We ran DFT (PBE) on Co2NiSi6 (space group No. 71) and found that its enthalpy of formation is -0.46 eV per atom.
We ran DFT-LDA on IrCoCu4Al6 (space group No. 10) (remark: doubtful: it includes the strain energy of another functional's geometry) and found that its enthalpy of formation is -0.29 eV per atom.
We ran PET-OMat-S (machine-learned potential) on RuMo5N6 (space group No. 164) and found that its enthalpy of formation is -0.31 eV per atom.
When Cd5Ge3O8 (space group No. 8) is calculated with rVV10, the enthalpy of formation is -1.03 eV per atom.
We ran r2SCAN meta-GGA on In2Ga2PSb3 (space group No. 160) (remark: doubtful: it includes the strain energy of another functional's geometry) and found that its enthalpy of formation is -0.25 eV per atom.
We ran PBE+D3(BJ) on ZnNS3 (space group C2/m) and found that its enthalpy of formation is 0.07 eV per atom.
When TaCoNiAl (space group No. 99) is calculated with r2SCAN meta-GGA (remark: doubtful: it includes the strain energy of another functional's geometry), the enthalpy of formation is -0.38 eV per atom.
We ran DFT (PBE) on CaHgGeSe3 (space group No. 174) and found that its enthalpy of formation is -0.58 eV per atom.